At the DD-RSH-CAM level, a substitutional germanium impurity at the gallium site (GeGa) in GaN shows a distance from the Ge atom to its nearest neighbour, N (charge +1) of 1.87 Å and a displacement of the Ge atom from the lattice site (charge +1) of 0.00 Å.
According to HSE06, Ge on Al's site in Al7BN8 in Cm (an ordered alloy, on the 4b site with 4 N neighbours at a mean 1.88 Å) has a distance from the Ge atom to its nearest neighbour, N (charge +1) of 1.83 Å, a displacement of the Ge atom from the lattice site (charge +1) of 0.01 Å, a distance from the Ge atom to its nearest neighbour, N (charge -1) of 1.93 Å, a displacement of the Ge atom from the lattice site (charge -1) of 0.23 Å, a distance from the Ge atom to its nearest neighbour, N (charge -2) of 1.96 Å and a displacement of the Ge atom from the lattice site (charge -2) of 0.27 Å.